{"formula": "cubic ZrHf3N4", "sg": "Pm-3m, No. 221", "case": "point defect O_N (next to 4 Hf and 2 Zr), substituted fraction x = 1/16", "xc": "r2SCAN", "DOS near EF (about ±0.4 eV) [states/eV per atom]": 0.290}
{"formula": "trigonal Zn4S3Te", "sg": "P3m1, No. 156", "xc": "PET-OMat-S (machine-learned potential)", "min. optical phonon freq. at Γ (imag. as negative) [cm-1]": 41.38}
{"formula": "NiAs", "case": "(11-20)-oriented film, ~7 Å thick, outermost Ni replaced by Co", "xc": "AM05", "work function Φ [eV]": 4.9}
{"formula": "WGeSi", "sg": "I4mm", "case": "(100) surface, 8.1 Å film", "xc": "PBEsol", "average distance from each atom to its closest neighbor [Å]": 2.579, "slab thickness d between the centres of the outermost atoms [Å]": 6.688, "min. internuclear distance [Å]": 2.506}
{"formula": "orthorhombic Ti2NbHfO8", "sg": "Cmm2, No. 35", "case": "neutral point defect V_Ti (site 2 of 2), simulation box of 24 atoms", "xc": "r2SCAN", "remark": "doubtful", "DOS near EF (about ±0.4 eV) [states/eV per atom]": 0.311, "spin polarization near the Fermi level [%]": -22.75}
{"formula": "hexagonal SiGe", "sg": "P63mc, No. 186", "case": "point defect In_Si (site 2 of 2), substituted fraction x = 1/16", "xc": "r2SCAN", "unit-cell parameter a [Å]": 3.937, "c [Å]": 12.96, "average bond length at the dopant site (4 nearest neighbors) [Å]": 2.534, "volume change per atom [%]": 1.879}
{"formula": "W4MoN5", "sg": "Amm2", "xc": "r2SCAN+SOC", "DOS near EF (about ±0.4 eV) [states/eV per atom]": 0.516}
{"formula": "Hf2GeSi3", "sg": "C2", "xc": "MACE-MPA-0 (machine-learned potential)", "heat of formation [eV atom⁻¹]": -0.4}
{"formula": "trigonal ZrTi5N6", "sg": "P-3m1, No. 164", "case": "point defect B_N (site 3 of 3), 5.56% B substitution", "xc": "r2SCAN", "DOS near EF (about ±0.4 eV) [states/eV per atom]": 0.376}
{"formula": "triclinic Cd6S5Se", "sg": "P1, No. 1", "xc": "PBEsol", "atomic volume [Å^3/atom]": 25}
{"formula": "monoclinic TiHfSi4(001) surface", "sg": "P2/c, No. 13", "case": "8.4 Å thick film", "xc": "PBEsol", "average distance from each atom to its closest neighbor [Å]": 2.514, "slab thickness d between the centres of the outermost atoms [Å]": 7.702, "min. internuclear distance [Å]": 2.451}
{"formula": "monoclinic LuYCl6", "sg": "C2, No. 5", "case": "2D sheet, 4 monolayers", "xc": "HSE06@PBE", "calculated energy band gap [eV]": 6.3}
{"formula": "orthorhombic NbTiSi4(010) surface", "sg": "Amm2, No. 38", "case": "5.3 Å thick film", "xc": "PET-OMat-S (machine-learned potential)", "surface energy γ [J m⁻²]": 1.9}
{"formula": "α-quartz GeO2(0001) surface", "case": "5.7 Å thick film", "lab value": "bulk GeO2 (hexagonal, quartz type, P3121): band gap = 6.6 eV", "xc": "PBE+D3", "calculated minimum direct band gap [eV]": 1.835}
{"formula": "orthorhombic Al5CuW2", "sg": "Cmmm, No. 65", "case": "point defect Cr_W (next to 12 Al), 25% Cr doping, +1.6% biaxial strain in the (110) plane", "xc": "LDA", "DOS near EF (about ±0.4 eV) [states/eV per atom]": 0.306, "spin polarization near the Fermi level [%]": 6.42, "total magnetization of the cell [Bohr magnetons]": 0.145, "maximum local spin moment [Bohr magnetons]": 0.200}
{"formula": "HfGeSi4N8", "sg": "I-4", "xc": "PET-OMat-S (machine-learned potential)", "atomic volume [Å^3/atom]": 11}
{"formula": "monoclinic In2SbBi(010) surface", "sg": "P21/m, No. 11", "case": "7.2 Å thick film", "xc": "PBEsol", "remark": "doubtful: the cells may differ in a second way, such as a distortion that only some of them made, so their differences needn't come from the stated change", "DOS near EF (about ±0.2 eV) [states/eV per atom]": 0.512}
{"formula": "trigonal Sn6CuAu5(10-10) surface", "sg": "P-3m1, No. 164", "case": "3.7 Å thick film", "xc": "SevenNet-l3i5 (machine-learned potential)", "surface energy γ [J m⁻²]": 0.3}
{"formula": "orthorhombic Ni2CoSi6", "sg": "Immm, No. 71", "case": "point defect Ge_Si (next to 2 Co and 2 Ni), 4.17% Ge substitution", "xc": "PBE", "DOS near EF (about ±0.4 eV) [states/eV per atom]": 0.202}
{"formula": "wurtzite ZnTe", "sg": "P63mc", "case": "(10-10) surface, 11.3 Å film", "lab value": "ZnTe (F-43m): surface energy = 0.56 J/m² ((110) face, fracture energy, fracture experiments)", "xc": "PBE", "surface energy γ [J m⁻²]": 0.2}
{"formula": "rhombohedral NbTaLi2O6", "sg": "R3, No. 146", "case": "neutral point defect H_i, relative to the pure elements, supercell of 40 atoms", "xc": "PET-OMat-S (machine-learned potential)", "formation energy E_f [eV]": 0.1}
{"formula": "orthorhombic NiCoFe2", "sg": "Pmmm, No. 47", "xc": "LDA", "heat of formation [eV atom⁻¹]": 0.0}
{"formula": "BiSbP2O10", "sg": "P-1", "xc": "PBEsol", "atomic volume [Å^3/atom]": 14}
{"formula": "Mo3Sb7", "sg": "Im-3m", "case": "Pb substituting for Sb (7-fold site), 1 in 28", "xc": "LDA", "ΔE_sub [eV]": 0.9}
{"formula": "monoclinic Bi5SbSeTe8", "sg": "Cm, No. 8", "xc": "MACE-MPA-0+D3(BJ) (machine-learned potential)", "bulk modulus B [GPa]": 37}
{"formula": "triclinic GaIn2Se3", "sg": "P1, No. 1", "xc": "PET-MAD-S 1.6+D3(BJ) (machine-learned potential)", "atomic volume [Å^3/atom]": 28}
{"formula": "monoclinic PbSeO3", "sg": "P21/m, No. 11", "case": "2D sheet, 2 monolayers", "xc": "r2SCAN", "E_vac − E_CBM [eV]": 2.4}
{"formula": "bct C(101) surface", "sg": "I4/mmm, No. 139", "case": "hydrogen-terminated film, 6.5 Å thick", "xc": "LDA", "E_vac − E_CBM [eV]": 1.1}
{"formula": "WAu", "sg": "Pm-3m", "xc": "RPBE", "DOS near EF (about ±0.4 eV) [states/eV per atom]": 1.189, "mixing energy relative to Au and W in the Im-3m structure [meV/atom]": 819.8}
{"formula": "hexagonal Ge3Si3N8", "sg": "P-6, No. 174", "case": "neutral point defect V_N (next to 2 Ge and 1 Si), simulation box of 28 atoms", "xc": "PBEsol", "average outward relaxation of the first-neighbor shell around the defect [Å]": 0.127, "maximum host-atom displacement [Å]": 0.795}
{"formula": "tetragonal NbTaTe8(100) surface", "sg": "P422, No. 89", "case": "13.0 Å thick film", "xc": "LDA", "remark": "doubtful: it includes the strain energy of another functional's geometry", "surface energy γ [J m⁻²]": 0.2}
{"formula": "MgO", "case": "(110)-oriented film, slab thickness of about 7 Å", "xc": "RPBE", "calculated minimum direct band gap [eV]": 1.828}